Computed values

With r2SCAN, we obtain for In₃Sn₃Bi (P-1, no. 2) a DOS at E_F of 0.48 per eV per atom. With r2SCAN, we obtain for Au₂InGa (P2₁/m, no. 11) a DOS at E_F of 0.28 per eV per atom.